First-principles data

DFT (r2SCAN) gives rhombohedral Fe$_{2}$Be$_{17}$ (R-3m, no. 166) a total magnetic moment per atom of 0.0 Bohr magnetons per atom.

DFT (r2SCAN) gives rhombohedral TaMoMn$_{2}$Fe$_{2}$Al$_{2}$ (R-3m, no. 166) a total magnetic moment per atom of 0.0 Bohr magnetons per atom.

DFT (r2SCAN) predicts that tetragonal Zr$_{5}$O$_{3}$ (I4/mmm, no. 139) has a total magnetic moment per atom of 0.0 Bohr magnetons per atom.

DFT (r2SCAN) predicts that monoclinic Cu$_{4}$ZnS$_{3}$ (C2, no. 5) has a total magnetic moment per atom of 0.0 Bohr magnetons per atom.

hybrid DFT (HSE06) predicts that tetragonal GeS$_{2}$ (P-42c, no. 112) has a total magnetic moment per atom of 0.0 Bohr magnetons per atom.

r2SCAN+rVV10 predicts that triclinic CrNbRuSe$_{6}$ (P-1, no. 2) (remark: the magnetic order is undecided) has a total magnetic moment per atom of 0.3 Bohr magnetons per atom.

r2SCAN+rVV10 predicts that HfInPo (P21/m) has a total magnetic moment per atom of 0.0 Bohr magnetons per atom.

r2SCAN+U+rVV10 gives triclinic CoSnO$_{4}$ (P-1, no. 2) a total magnetic moment per atom of 0.0 Bohr magnetons per atom.

DFT (r2SCAN) gives hexagonal Laves phase ZrAl$_{2}$ a total magnetic moment per atom of 0.0 Bohr magnetons per atom.

r2SCAN+rVV10 gives monoclinic BiSc$_{2}$Se$_{5}$ (C2/c, no. 15) a total magnetic moment per atom of 0.0 Bohr magnetons per atom.

r2SCAN+rVV10 predicts that orthorhombic ScWAs$_{3}$ (Pmn2$_{1}$, no. 31) has a total magnetic moment per atom of 0.0 Bohr magnetons per atom.

r2SCAN+rVV10 gives Sr3ZrSe5 (C2/m) a total magnetic moment per atom of 0.0 Bohr magnetons per atom.

hybrid DFT (HSE06) gives monoclinic Ca$_{3}$MoO$_{5}$ (Cc, no. 9) (remark: the magnetic order is undecided) a total magnetic moment per atom of 0.2 Bohr magnetons per atom.

DFT (r2SCAN) gives monoclinic CoInSn$_{2}$ (P2$_{1}$/m, no. 11) (remark: the magnetic order is undecided) a total magnetic moment per atom of 0.2 Bohr magnetons per atom.

DFT (r2SCAN) gives trigonal La$_{3}$Ni$_{26}$ (P-3m1, no. 164) (remark: the magnetic order is undecided) a total magnetic moment per atom of 0.5 Bohr magnetons per atom.

DFT (r2SCAN) gives MnCo2Ga4 (P4/mmm) a total magnetic moment per atom of 0.2 Bohr magnetons per atom.

r2SCAN+U predicts that FeVF4 (Cmmm) has a total magnetic moment per atom of 0.2 Bohr magnetons per atom.

r2SCAN+rVV10 predicts that Mg3WP4 (C2/c) has a total magnetic moment per atom of 0.0 Bohr magnetons per atom.

r2SCAN+U predicts that monoclinic NaCu$_{2}$O$_{2}$ (C2/m, no. 12) has a total magnetic moment per atom of 0.0 Bohr magnetons per atom.

r2SCAN+rVV10 predicts that orthorhombic Ag$_{2}$Zn$_{2}$S$_{3}$ (F222, no. 22) has a total magnetic moment per atom of 0.0 Bohr magnetons per atom.

DFT (r2SCAN) gives tetragonal Al$_{2}$B (I4/m, no. 87) a total magnetic moment per atom of 0.0 Bohr magnetons per atom.

DFT (r2SCAN) predicts that cubic Fe$_{8}$NiRh$_{7}$ (Pm-3m, no. 221) has a total magnetic moment per atom of 2.1 Bohr magnetons per atom.

DFT (r2SCAN) predicts that tetragonal GeRuO$_{4}$ (P-42$_{1}$m, no. 113) has a total magnetic moment per atom of 0.0 Bohr magnetons per atom.

r2SCAN+rVV10 gives rhombohedral AlSi$_{2}$Bi (R3m, no. 160) a total magnetic moment per atom of 0.0 Bohr magnetons per atom.